Computed values

Task: estimate the r²SCAN, harmonic result for SrGa2Te4 (space group I422) (element: Sr).
Answer: frequency of the lowest-lying optic mode at the Brillouin-zone centre calculated with r2SCAN (negative when imaginary) 42 1/cm, highest optical phonon frequency at the Gamma point calculated with r2SCAN without LO/TO splitting 234 1/cm, r2SCAN minimum phonon frequency ω_min over cell-doubling modes (< 0 if imaginary) 33 1/cm, maximum phonon energy ħω_max (r²SCAN) 237 1/cm, r²SCAN mean phonon frequency 113 1/cm and r2SCAN first phonon gap ω_top/ω_bottom (no gap = 1) 1.19

Task: estimate the r²SCAN, from the optical spectrum result for MoI₂F₆ (space group #65).
Answer: ω_p,intra 4.11 eV

Q: What does r²SCAN give for IrSbAs (space group #14)?
A: The electronic dielectric constant is 18.97, the min ω_opt(Γ) is 91 1/cm and the highest phonon frequency is 291 1/cm.

Q: What does r²SCAN, for one domain at 0 K give for GaDy₃O₆ (space group #36)?
A: The absolute c-axis piezoelectric strain coefficient d_33 is 1.2 pC/N.